Simulation summary

- one indium atom adsorbed on a 1T-phase PtSe₂ monolayer: r2SCAN+rVV10 (remark: may depend on the cell and k-mesh) shortest adatom–Se bond length at the global-minimum site 2.99 angstrom, height above the topmost atom of the clean surface at the most stable adsorption site 2.13 angstrom, Bader charge at the most stable site 0.62 e, magnitude of the adatom's Hirshfeld magnetic moment (spin only) at the lowest-energy site 0.00 μ_B